Calculated properties

Crystal, Space group, Theory, Calculated E_g [eV]
YScTa2O8, "P2, no. 3", PBEsol, 4.13